We ran HSE06 on a neutral Zr-on-Ni antisite in ZrNi4Ga (space group F-43m) (24-atom cell) and found that its density of states N(E) averaged over approximately EF ± 0.4 eV is 0.493 states/eV per atom. We ran HSE06 on a (001)-oriented Fe₁₃Si₂ surface (space group C2/m) (14.0 Å film) and found that its net spin moment is 2.42 Bohr magnetons per atom. We ran r2SCAN on a (101)-oriented Mg₅Au₄Ge surface (space group P4/mmm) (9.5 Å film) and found that its work function φ is 3.77 eV. When AgTeSe₄ (space group P2/c) is calculated with PET-OMAD-S (machine-learned potential) (remark: doubtful: it relaxed to a cell whose proportions differ from the given one's by over 8%; without LO-TO splitting), the highest optical phonon frequency at Γ is 235 cm^-1. We ran LDA on P substituting for N in V3Ga2N (space group P4132) (1 in 4) and found that its density of states N(E) averaged over approximately EF ± 0.4 eV is 0.687 states/eV per atom. When the neutral Hᵢ defect in Ga₂Al₅P₄As₃ (space group P1) (28-atom cell, from the pure elements) is calculated with PET-OMat-S (machine-learned potential), the formation energy E_f is 1.22 eV. When the (110) surface of VAu8 (space group I4/mmm) (6.2 Å film) is calculated with PBEsol (remark: not the ground state), the density of states N(E) averaged over approximately EF ± 0.2 eV is 0.754 states/eV per atom and the largest local spin magnetic moment μ_spin is 2.182 μB. When the Ag_Ca defect in CaTiSb₂ (space group R3m) (1 in 7) is calculated with PBEsol, the ΔE_sub is 2.27 eV.